Calculations on cubic magnesium rhodium nitride (Mg2Rh6N) (Fm-3m) with r²SCAN yield a principal EFG component V_zz at the Mg site of 0.00 ×10²¹ V/m², a principal EFG component V_zz at the Rh site of 1.05 ×10²¹ V/m², a (V_xx − V_yy)/V_zz at the Rh site of 0.00 and a principal EFG component V_zz at the N site of 0.00 ×10²¹ V/m².

With r2SCAN+rVV10, we obtain for hexagonal Y-Cu-Bi compound Y6CuBi2 (P-62m) a principal EFG component V_zz at the Cu site of 2.77 ×10²¹ V/m², a (V_xx − V_yy)/V_zz at the Cu site of 0.00, a size of the Cu NMR quadrupolar coupling C_Q of 14.7 MHz, a highest Cu NQR frequency of 7.36 MHz, a principal EFG component V_zz at the Bi site of -6.09 ×10²¹ V/m² and a (V_xx − V_yy)/V_zz at the Bi site of 0.00.

With r2SCAN+rVV10, we obtain for CaScBi (I4/mmm) a principal EFG component V_zz at the Ca site of -1.29 ×10²¹ V/m², a (V_xx − V_yy)/V_zz at the Ca site of 0.00, a size of the Ca NMR quadrupolar coupling C_Q of 1.27 MHz, a highest Ca NQR frequency of 0.273 MHz, a principal EFG component V_zz at the Sc site of -3.75 ×10²¹ V/m² and a (V_xx − V_yy)/V_zz at the Sc site of 0.60.

Calculations on K2LiSbI6 (R3) with r2SCAN+rVV10 yield a principal EFG component V_zz at the Li site of 0.011 ×10²¹ V/m², a (V_xx − V_yy)/V_zz at the Li site of 0.00, a size of the Li NMR quadrupolar coupling C_Q of 0.010 MHz, a highest Li NQR frequency of 0.005 MHz, a principal EFG component V_zz at the Sb site of 0.022 ×10²¹ V/m² and a (V_xx − V_yy)/V_zz at the Sb site of 0.00.

Calculations on BaMgGa4 (P6/mmm) with r²SCAN yield a principal EFG component V_zz at the Ba site of -3.53 ×10²¹ V/m², a (V_xx − V_yy)/V_zz at the Ba site of 0.00, a size of the Ba NMR quadrupolar coupling C_Q of 20.2 MHz, a highest Ba NQR frequency of 10.1 MHz, a principal EFG component V_zz at the Mg site of 0.16 ×10²¹ V/m² and a (V_xx − V_yy)/V_zz at the Mg site of 0.00.

With r²SCAN, we obtain for tetragonal Y-Sc-In compound YScIn2 (P4/mmm) a principal EFG component V_zz at the Y site of 0.37 ×10²¹ V/m², a (V_xx − V_yy)/V_zz at the Y site of 0.00, a principal EFG component V_zz at the Sc site of 1.34 ×10²¹ V/m², a (V_xx − V_yy)/V_zz at the Sc site of 0.00, a size of the Sc NMR quadrupolar coupling C_Q of 7.11 MHz and a highest Sc NQR frequency of 1.52 MHz.

With r²SCAN, we obtain for orthorhombic calcium aluminum nitride (Ca3AlN3) (Cmce) a principal EFG component V_zz at the Al site of 1.73 ×10²¹ V/m², a (V_xx − V_yy)/V_zz at the Al site of 0.38, a size of the Al NMR quadrupolar coupling C_Q of 6.15 MHz and a highest Al NQR frequency of 1.80 MHz.

Calculations on monoclinic UCsO3Cl (P2_1/m) with r²SCAN yield a principal EFG component V_zz at the Cs site of -6.51 ×10²¹ V/m², a (V_xx − V_yy)/V_zz at the Cs site of 0.18, a size of the Cs NMR quadrupolar coupling C_Q of 0.540 MHz, a highest Cs NQR frequency of 0.115 MHz, a principal EFG component V_zz at the U site of 59.8 ×10²¹ V/m² and a (V_xx − V_yy)/V_zz at the U site of 0.90.

With r2SCAN+rVV10, we obtain for orthorhombic PbNa2TeSe (Cmcm) a principal EFG component V_zz at the Na site of -0.63 ×10²¹ V/m², a (V_xx − V_yy)/V_zz at the Na site of 0.24, a size of the Na NMR quadrupolar coupling C_Q of 1.60 MHz, a highest Na NQR frequency of 0.806 MHz, a principal EFG component V_zz at the Pb site of -5.15 ×10²¹ V/m² and a (V_xx − V_yy)/V_zz at the Pb site of 0.54.

Calculations on IrAsTe (P21/c) with r²SCAN yield a principal EFG component V_zz at the As site of 21.4 ×10²¹ V/m², a (V_xx − V_yy)/V_zz at the As site of 0.11, a size of the As NMR quadrupolar coupling C_Q of 161 MHz, a highest As NQR frequency of 80.6 MHz, a principal EFG component V_zz at the Te site of 15.7 ×10²¹ V/m² and a (V_xx − V_yy)/V_zz at the Te site of 0.98.

With r²SCAN, we obtain for tetragonal Ba-Mg-Au-Ga compound BaMgAu2Ga (I-4m2) a principal EFG component V_zz at the Ba site of 4.27 ×10²¹ V/m², a (V_xx − V_yy)/V_zz at the Ba site of 0.00, a size of the Ba NMR quadrupolar coupling C_Q of 24.4 MHz, a highest Ba NQR frequency of 12.2 MHz, a principal EFG component V_zz at the Mg site of 0.36 ×10²¹ V/m² and a (V_xx − V_yy)/V_zz at the Mg site of 0.00.

Calculations on orthorhombic Y-In-Sn compound YInSn (Cmcm) with r²SCAN yield a principal EFG component V_zz at the Sn site of 19.4 ×10²¹ V/m² and a (V_xx − V_yy)/V_zz at the Sn site of 0.80.

Calculations on orthorhombic Ti-Mo-Zn compound Ti6MoZn5 (Cmmm) with r²SCAN yield a principal EFG component V_zz at the Mo site of -1.28 ×10²¹ V/m², a (V_xx − V_yy)/V_zz at the Mo site of 0.60, a size of the Mo NMR quadrupolar coupling C_Q of 0.680 MHz and a highest Mo NQR frequency of 0.192 MHz.

With r2SCAN+rVV10, we obtain for trigonal La2TeS2 (P-3m1) a principal EFG component V_zz at the S site of -0.62 ×10²¹ V/m², a (V_xx − V_yy)/V_zz at the S site of 0.00, a size of the S NMR quadrupolar coupling C_Q of 1.03 MHz and a highest S NQR frequency of 0.517 MHz.

With r²SCAN, we obtain for Ti2CuBi3 (P-4m2) a principal EFG component V_zz at the Ti site of -0.23 ×10²¹ V/m², a (V_xx − V_yy)/V_zz at the Ti site of 0.65, a size of the Ti NMR quadrupolar coupling C_Q of 1.35 MHz, a highest Ti NQR frequency of 0.277 MHz, a principal EFG component V_zz at the Cu site of 0.97 ×10²¹ V/m² and a (V_xx − V_yy)/V_zz at the Cu site of 0.00.

Calculations on monoclinic FeP2O7 (P2_1/m) with r2SCAN+U yield a principal EFG component V_zz at the Fe site of 1.27 ×10²¹ V/m² and a (V_xx − V_yy)/V_zz at the Fe site of 0.23.

With r²SCAN, we obtain for Gd2Al (Pnma) a principal EFG component V_zz at the Al site of 0.45 ×10²¹ V/m², a (V_xx − V_yy)/V_zz at the Al site of 0.64, a size of the Al NMR quadrupolar coupling C_Q of 1.58 MHz and a highest Al NQR frequency of 0.444 MHz.

Calculations on triclinic GaPO3S (P1) with r²SCAN yield a principal EFG component V_zz at the S site of -17.4 ×10²¹ V/m², a (V_xx − V_yy)/V_zz at the S site of 0.88, a size of the S NMR quadrupolar coupling C_Q of 29.2 MHz and a highest S NQR frequency of 16.4 MHz.

With r²SCAN, we obtain for tetragonal V-Mn-Fe compound V4Mn5Fe (P4/mmm) a principal EFG component V_zz at the Fe site of -0.16 ×10²¹ V/m² and a (V_xx − V_yy)/V_zz at the Fe site of 0.00.

With r²SCAN, we obtain for tetragonal Fe-Co-Ni compound FeCo2Ni9 (P4/mmm) a principal EFG component V_zz at the Fe site of -0.56 ×10²¹ V/m², a (V_xx − V_yy)/V_zz at the Fe site of 0.00, a principal EFG component V_zz at the Co site of -5.62 ×10²¹ V/m², a (V_xx − V_yy)/V_zz at the Co site of 0.00, a size of the Co NMR quadrupolar coupling C_Q of 57.1 MHz and a highest Co NQR frequency of 12.2 MHz.

Calculations on rhombohedral yttrium bismuth selenide (Y2BiSe) (R-3m) with r2SCAN+rVV10 yield a principal EFG component V_zz at the Y site of 0.29 ×10²¹ V/m², a (V_xx − V_yy)/V_zz at the Y site of 0.00, a principal EFG component V_zz at the Bi site of 4.56 ×10²¹ V/m², a (V_xx − V_yy)/V_zz at the Bi site of 0.00, a size of the Bi NMR quadrupolar coupling C_Q of 46.6 MHz and a highest Bi NQR frequency of 7.76 MHz.

With r²SCAN, we obtain for monoclinic AcIO4 (P2_1/c) a principal EFG component V_zz at the Ac site of 28.1 ×10²¹ V/m², a (V_xx − V_yy)/V_zz at the Ac site of 0.99, a principal EFG component V_zz at the I site of -47.3 ×10²¹ V/m², a (V_xx − V_yy)/V_zz at the I site of 0.19, a size of the I NMR quadrupolar coupling C_Q of 786 MHz and a highest I NQR frequency of 234 MHz.

With r²SCAN, we obtain for tetragonal Y-Mg-Ru compound Y2Mg2Ru (I4/mmm) a principal EFG component V_zz at the Y site of 1.18 ×10²¹ V/m², a (V_xx − V_yy)/V_zz at the Y site of 0.00, a principal EFG component V_zz at the Mg site of 0.03 ×10²¹ V/m², a principal EFG component V_zz at the Ru site of 5.48 ×10²¹ V/m², a (V_xx − V_yy)/V_zz at the Ru site of 0.00 and a size of the Ru NMR quadrupolar coupling C_Q of 61.0 MHz.

Calculations on Ba2MgZn (P4/mmm) with r²SCAN yield a principal EFG component V_zz at the Ba site of -0.18 ×10²¹ V/m², a (V_xx − V_yy)/V_zz at the Ba site of 0.00, a size of the Ba NMR quadrupolar coupling C_Q of 1.02 MHz, a highest Ba NQR frequency of 0.508 MHz, a principal EFG component V_zz at the Mg site of -0.03 ×10²¹ V/m² and a principal EFG component V_zz at the Zn site of 0.25 ×10²¹ V/m².